Calculated properties

[r2SCAN meta-GGA] amorphous Ga-Zn oxide (Ga:Zn = 1:1), O atom (bonded to 2 Ga and 1 Zn; to 2 Ga and 2 Zn without the defect; 3.95 Å from the defect) at interstitial H (charge +1; as a hydroxyl; nearest metals Zn at 2.4 Å, Zn at 2.4 Å, Zn at 2.4 Å, Zn at 2.7 Å and Ga at 2.7 Å) (remark: such values missed their lab check; a learned potential made the glass): NQCC C_Q for ¹⁷O = 5.33 MHz, asymmetry ηQ of the quadrupole coupling tensor = 0.47
[LAK on r2SCAN geometries] a-InGaZnO (In:Ga:Zn = 1:2:1), O atom (bonded to 2 Ga and 1 Zn at 1.84 to 2.14 Å), undefected host, quenched structure no. 6 (remark: such values missed their lab check; a learned potential made the glass; the sign means little, as η is near 1): NQCC C_Q for ¹⁷O = -4.42 MHz
[HSE06 on r2SCAN geometries] amorphous In-Ga oxide (In:Ga = 2:1), O atom (bonded to 3 In; to 4 In without the defect; 3.84 Å from the defect) at an O vacancy (charge +2; the missing O was bonded to 4 In; nearest metals In at 2.2 Å, In at 2.3 Å, In at 2.3 Å, In at 2.5 Å and In at 3.6 Å) (remark: such values missed their lab check; a learned potential made the glass): NQCC C_Q for ¹⁷O = -4.48 MHz
[r2SCAN with semicore states] a-InZnO (In:Zn = 2:1), O atom (bonded to 3 In and 1 Zn at 2.04 to 2.36 Å), undefected host, quenched structure no. 8 (remark: such values missed their lab check; a learned potential made the glass): NQCC C_Q for ¹⁷O = 3.09 MHz
[LAK on r2SCAN geometries] a-InGaZnO (In:Ga:Zn = 2:1:3), O atom (bonded to 2 Ga and 1 Zn; 3.73 Å from the defect) at interstitial H (charge -1; as H on metal; nearest metals Zn at 1.7 Å, Zn at 1.8 Å, Zn at 1.9 Å, Ga at 3.5 Å and In at 3.5 Å) (remark: such values missed their lab check; a learned potential made the glass; usually not the lowest form at this charge; includes a lasting rearrangement of the glass): NQCC C_Q for ¹⁷O = 3.80 MHz
[HSE06 on r2SCAN geometries] a-InGaO (In:Ga = 1:2), O atom (neighbours Ga at 1.83 Å (which has 4 O), Ga at 1.84 Å (4 O), In at 2.18 Å (2 O); 3.45 Å from the defect) at an O vacancy holding one H (charge -1; as H on metal; the missing O was bonded to 2 In and 1 Ga; nearest metals Ga at 1.6 Å, In at 2.4 Å, In at 2.5 Å, Ga at 3.2 Å and Ga at 3.4 Å) (remark: such values missed their lab check; a learned potential made the glass; metals trap two of the electrons, and in HSE06 such forms are almost never as stable as charge +1; includes a lasting rearrangement of the glass): NQCC C_Q for ¹⁷O = 5.79 MHz, asymmetry ηQ of the quadrupole coupling tensor = 0.46
[LAK on r2SCAN geometries] a-InGaZnO (In:Ga:Zn = 1:1:4), O atom (bonded to 1 Ga and 2 Zn at 1.83 to 1.98 Å), undefected host, quenched structure no. 6 (remark: such values missed their lab check; a learned potential made the glass): NQCC C_Q for ¹⁷O = 4.40 MHz
[HSE06 on r2SCAN geometries] a-InGaZnO (In:Ga:Zn = 5:1:6), O atom (bonded to 2 In, 1 Ga and 1 Zn; to 1 In, 1 Ga and 1 Zn without the defect; 3.23 Å from the defect) at interstitial H (charge +1; as a hydroxyl; nearest metals In at 2.6 Å, In at 2.7 Å, In at 2.7 Å, Zn at 2.9 Å and Ga at 2.9 Å) (remark: such values missed their lab check; a learned potential made the glass; includes a lasting rearrangement of the glass): NQCC C_Q for ¹⁷O = -1.81 MHz
[r2SCAN with semicore states] a-InGaZnO (In:Ga:Zn = 3:1:1), O atom (bonded to 2 In and 1 Ga at 1.82 to 2.20 Å), undefected host, quenched structure no. 6 (remark: such values missed their lab check; a learned potential made the glass): NQCC C_Q for ¹⁷O = 4.79 MHz
[r2SCAN meta-GGA] amorphous-phase Ga2O3, O atom (bonded to 3 Ga; 3.64 Å from the defect) at an O vacancy (charge +2; the missing O was bonded to 3 Ga; nearest metals Ga at 2.1 Å, Ga at 2.1 Å, Ga at 2.2 Å, Ga at 3.1 Å and Ga at 3.1 Å) (remark: such values missed their lab check; a learned potential made the glass): NQCC C_Q for ¹⁷O = 5.23 MHz, asymmetry ηQ of the quadrupole coupling tensor = 0.77
[HSE06 on r2SCAN geometries] amorphous In-Ga-Zn oxide (In:Ga:Zn = 1:3:6), O atom (of a hydroxyl; neighbours Ga at 1.96 Å (which has 5 O), Zn at 2.00 Å (4 O); H at 0.976 Å; 0.98 Å from the defect) at interstitial H (charge +1; as a hydroxyl; nearest metals Ga at 2.4 Å, Zn at 2.6 Å, Zn at 2.6 Å, Ga at 2.8 Å and Zn at 3.1 Å) (remark: such values missed their lab check; a learned potential made the glass): NQCC C_Q for ¹⁷O = -5.87 MHz, asymmetry ηQ of the quadrupole coupling tensor = 0.55
[LAK on r2SCAN geometries] a-GaZnO (Ga:Zn = 2:1), O atom (bonded to 1 Ga and 2 Zn; 3.58 Å from the defect) at interstitial H (charge +1; as a hydroxyl; nearest metals Ga at 2.4 Å, Zn at 2.4 Å, Ga at 2.6 Å, Ga at 3.1 Å and Ga at 3.3 Å) (remark: such values missed their lab check; a learned potential made the glass): NQCC C_Q for ¹⁷O = 4.97 MHz